Simulation summary

At the r2SCAN+rVV10 level, a Cl atom (bonded to 4 Cu of the surface) of reacted SiCl4 (split into Cl3Si (on Cu) and Cl (on Cu)) on bare Cu(100) (coverage 0.99 per nm²) (remark: other products may be lower) shows a shortest bond length Cl-Cu (to the surface) of 2.43 Å, a longest bond length Cl-Cu (to the surface) of 2.47 Å and a height above the adsorbate-free surface's top heavy atom of 1.7 Å.